[r²SCAN] NaLiIn (I-4, #82): mass density = 3.06 g/cm^3, atomization energy per atom = 1.90 eV/atom, density of states at the Fermi level = 0.025 per eV per atom
[PBE] CrSbSe (P213): mass density = 6.43 g/cm^3, energy relative to the most stable decomposition products = 96 meV/atom, atomization energy per atom = 3.34 eV/atom
[r²SCAN] barium silicofluoride (F-43m, #216): clamped-ion permittivity ε∞ computed with the r2SCAN functional = 1.91
[r²SCAN] VIrPt₂ (Cmcm, #63): magnetic moment = 0.13 Bohr magnetons per atom